Simulation summary

crystal & system & functional & remark & result \\
\hline
4H-SiC & Ti$_{Si}$-C$_{i}$ complex, 4H polytype, charge 0, on the Si site with 4 C at 1.88 to 1.89 Å and the C site with 4 Si at 1.89 Å, atom: Ti with 6 C at 2.01 to 2.80 Å, part of the defect & HSE06 ΔSCF on r2SCAN geometries & such values missed their lab check, which had only other elements & core-level Ti 2p binding-energy shift (relative to Ti on Si's site at charge 0) -0.98 eV \\
amorphous In-Zn mixed oxide with a molar In-to-Zn ratio of 1:1 & O atom (bonded to 3 In; 3.02 Å from the defect) at an O vacancy holding one H (charge +1; as H on metal; the missing O was bonded to 1 In and 2 Zn; nearest metals Zn at 1.8 Å, Zn at 1.9 Å, In at 2.4 Å, In at 3.4 Å and Zn at 3.5 Å) & HSE06 on r2SCAN geometries & such values missed their lab check; a learned potential made the glass & quadrupole coupling C_Q of ¹⁷O 6.07 MHz \\
aqueous conversion of [Mo(C2H4NO2)(H2O)4]²⁺ (octahedral, quartet, ligand bound by 1 amine N and 1 carboxyl O) to [Mo(C2H5NO2)(OH)(H2O)4]²⁺ (octahedral, quartet, ligand bound by 1 carboxyl O, protonated at amine N) & balanced by liquid water; ligand, in any protonation state: glycinate & r2SCAN-D4/SMD//B3LYP-D4 with no outer waters & not checked against measurements & standard Gibbs energy change at 25 °C 4.6 kJ/mol \\
hydroxylated α-Al$_2$O$_3$(0001) with 15.3 bridging OH per nm² & reaction OH* + H2O2 → OOH* + H2O (surface group's replacement), 1.37 nm² surface cell & rev-vdW-DF2//r2SCAN+rVV10 & not checked against measurements; a lower path may exist; the path ends above the lowest product, and the step's own rise may be far lower; the product isn't quite the equation's & overall barrier (largest rise from any state to a later one, desorption included) 2.85 eV \\
thermal ALD cycle Pt(CH$_3$)$_2$(CO)$_2$ / purge / N$_2$O / purge for Pt on Pt(111) & doses: 10 Pa for 2 s then 100 Pa for 10 s, with 5 s purges & a mean-field microkinetic model on optB88-vdW//rev-vdW-DF2 (worse than guessing on published processes) & this model missed its lab check; the model has no sink for the precursor's carbon, so any that stays limits growth; saturation is unsure, as dense layers rebuild the surface; self-limited growth & net Pt growth per cycle (400 °C) 5.4 atoms/nm² \\
adsorbed SiHCl$_3$ → adsorbed SiCl$_3$ + adsorbed H on Ni/Si-terminated NiSi(111) bearing 1.9 acac ligands per nm² & 1.54 nm² cell, acac: acetylacetonate & harmonic transition-state theory on optB88-vdW//rev-vdW-DF2 & the same calculation in rev-vdW-DF2 missed its lab check on clean surfaces' barriers; may be too fast, as any rise to the separated fragments isn't counted & log10 of the forward rate constant in s⁻¹ (200 °C) 6.6; log10 of the forward rate constant in s⁻¹ (300 °C) 7.5; log10 of the forward rate constant in s⁻¹ (400 °C) 8.1; log10 of the reaction probability per collision from the gas (300 °C, if the layer doesn't block it) -3.3 \\
bare Cu(100) surface & F atom (bonded to 2 Cu of the surface; one of 2 alike) of reacted NF3 (split into FN (on Cu) and 2 × F (on Cu)), adsorption density 0.99 nm⁻² & r2SCAN ΔSCF on r2SCAN+rVV10 geometries & its lab check passed, but had no case like this; other products may be lower & core-level F 1s binding energy (from the Fermi level, calibrated to one measured line) 682.79 eV \\
K-substituted m-phase Hf$_{0.5}$Zr$_{0.5}$O$_2$ (P21/c) with a K cation fraction of 6.25% and a compensating O-vacancy fraction of 4.69% & fully relaxed Hf$_{15}$Zr$_{15}$K$_2$O$_{61}$ supercell, one special quasi-random structure & r2SCAN+rVV10 & not checked against measurements & mean optical permittivity 4.57 \\